Calculations on substitutional Cl on W sites at the (114)[1$\bar{1}$0] symmetric tilt grain boundary of C11b-WSi$_2$ (X_W substitutional at the GB, distance to GB plane 1.5 Å, one X atom per 0.82 nm²) with r²SCAN (remark: not checked against measurements; the solute relaxes over 1 Å off that site) yield an energy change on moving the solute from a substitutional site in bulk WSi$_2$ to the segregation site of -1.86 eV.